DFT results

crystal, space group, system, theory, formation enthalpy [eV]
AlAs3Ga3N, Pm, "neutral aluminum-on-gallium antisite defect (site 3 of 3), 32-atom simulation cell, with respect to the elemental phases", vdW-DF2, -1.07
IrCu3, P63/mmc, "neutral Ir vacancy, 24-atom cell, Cu-rich", DFT-PBEsol, 1.08
Au2In3PtY3, P31m, "neutral yttrium-on-indium antisite defect, 27-atom simulation cell, with respect to the elemental phases", DFT-PBEsol, 0.48
Al2CuNi2, R3m, "neutral copper-site vacancy, 35-atom simulation cell, with respect to the elemental phases", SevenNet-0 (machine-learned potential), 1.07